DFT results

At the HSE06 ΔSCF on r2SCAN geometries level, Ga-site Ge (Ge_Ga) in α-GaN (charge +1, atom: Ga with 4 N at 1.93 to 1.99 Å, 3.2 Å from the defect) (remark: such values missed their lab check, which had only other elements) shows a core-level Ga 2p binding-energy shift (relative to the perfect crystal) of 0.50 eV. According to r2SCAN ΔSCF, a Ga atom (neighbours O at 1.84, 1.89 and 1.90 Å; H at 1.56 Å; nearest metal Ga at 3.03 Å; 1.56 Å from the defect) at an O vacancy holding one H (charge +1; as H on metal; the missing O was bonded to 3 Ga; nearest metals Ga at 1.9 Å, Ga at 2.2 Å, Ga at 2.3 Å, Ga at 3.3 Å and Ga at 3.7 Å) in amorphous form of Ga2O3 (remark: not checked against measurements; a learned potential made the glass; without the cell's charged background, about 0.2 eV higher per unit of positive charge) has a core-level Ga 2p binding-energy shift (relative to its element's mean in the defect-free film) of 0.28 eV. According to LAK ΔSCF on r2SCAN geometries, a Ga atom (with a share of the trapped electrons; neighbours O at 1.87, 1.89 and 1.92 Å; nearest metal Zn at 2.46 Å; 3.07 Å from the defect) at interstitial H (charge -1; as a hydroxyl; nearest metals Zn at 2.7 Å, In at 2.7 Å, Ga at 3.0 Å, Ga at 3.1 Å and In at 3.2 Å) in low-density a-InGaZnO4 model with ρ = 5.24 g·cm⁻³ (remark: not checked against measurements; a learned potential made the glass; metals trap two of the electrons, and in HSE06 such forms are almost never as stable as charge +1; includes a lasting rearrangement of the glass; without the cell's charged background, about 0.2 eV higher per unit of positive charge) has a core-level Ga 2p binding-energy shift (relative to its element's mean in the defect-free film) of -0.25 eV. At the r2SCAN ΔSCF level, Ga on the As site (Ga_As) in zinc blende GaAs (charge -2, atom: Ga with 4 Ga at 2.36 Å, part of the defect) (remark: such values missed their lab check, which had only other elements; one k-point can split like atoms by about 0.3 eV) shows a core-level Ga 2p binding-energy shift (relative to the perfect crystal) of -2.28 eV, an initial-state part of the Ga 2p shift (relative to the perfect crystal) of -1.88 eV and a final-state (screening) part of the Ga 2p shift (relative to the perfect crystal) of -0.40 eV. At the r2SCAN ΔSCF level, a Ga atom (with a share of the trapped electrons; neighbours O at 1.92, 1.95 and 2.05 Å; nearest metal In at 2.72 Å; 3.22 Å from the defect) at interstitial H (charge -1; as a hydroxyl; nearest metals Zn at 2.6 Å, In at 2.7 Å, In at 2.8 Å, In at 3.0 Å and Ga at 3.2 Å) in amorphous In-Ga-Zn oxide (In:Ga:Zn = 2:2:1) (remark: not checked against measurements; a learned potential made the glass; metals trap two of the electrons, and in HSE06 such forms are almost never as stable as charge +1; includes a lasting rearrangement of the glass; without the cell's charged background, about 0.2 eV higher per unit of positive charge) shows a core-level Ga 2p binding-energy shift (relative to its element's mean in the defect-free film) of -0.57 eV. According to HSE06 ΔSCF on r2SCAN geometries, a Ga atom (neighbours O at 1.86, 1.87, 1.94 and 1.96 Å; H at 1.67 Å; nearest metal Ga at 3.07 Å; 1.67 Å from the defect) at interstitial H (charge -1; as H on metal; nearest metals Ga at 1.7 Å, In at 1.8 Å, Zn at 2.7 Å, In at 3.2 Å and In at 3.3 Å) in amorphous In-Ga-Zn-O (In:Ga:Zn = 3:1:1) (remark: not checked against measurements; a learned potential made the glass; usually not the lowest form at this charge; without the cell's charged background, about 0.2 eV higher per unit of positive charge) has a core-level Ga 2p binding-energy shift (relative to its element's mean in the defect-free film) of -0.36 eV. According to LAK ΔSCF on r2SCAN geometries, a Ga atom (neighbours O at 1.82, 1.87 and 1.88 Å; H at 1.56 Å; nearest metal Zn at 2.91 Å; 1.56 Å from the defect) at interstitial H (charge -1; as H on metal; nearest metals Ga at 1.6 Å, Zn at 2.1 Å, In at 3.1 Å, Zn at 3.2 Å and In at 3.3 Å) in amorphous In-Ga-Zn-O (In:Ga:Zn = 3:1:2) (remark: not checked against measurements; a learned potential made the glass; usually not the lowest form at this charge; includes a lasting rearrangement of the glass; without the cell's charged background, about 0.2 eV higher per unit of positive charge) has a core-level Ga 2p binding-energy shift (relative to its element's mean in the defect-free film) of -0.17 eV. According to r2SCAN ΔSCF, a Ga atom (with a share of the trapped electrons; neighbours O at 1.85, 1.89 and 1.99 Å; nearest metal Ga at 2.53 Å; 1.61 Å from the defect) at an O vacancy (charge 0; the missing O was bonded to 3 Ga; nearest metals Ga at 1.4 Å, Ga at 1.6 Å, Ga at 3.3 Å, Zn at 3.3 Å and Zn at 3.3 Å) in amorphous In-Ga-Zn-O (In:Ga:Zn = 1:3:2) (remark: not checked against measurements; a learned potential made the glass) has a core-level Ga 2p binding-energy shift (relative to its element's mean in the defect-free film) of -0.37 eV.